{"formula": "Zr2TiCu3", "sg": "P4/mmm", "xc": "DFT-PBEsol", "density of states N(E) averaged over approximately EF ± 0.2 eV [states/eV per atom]": 1.226, "spin polarisation of the electronic states near the Fermi level [%]": 2.73, "largest on-site spin moment [μB]": 0.105}
{"formula": "CdSr₂RhO₅", "sg": "Immm, No. 71", "xc": "hybrid DFT (HSE06)", "remark": "doubtful: the k-mesh, or the interpolation on it, may be too coarse", "density of states N(E) averaged over approximately EF ± 0.2 eV [states/eV per atom]": 0.094}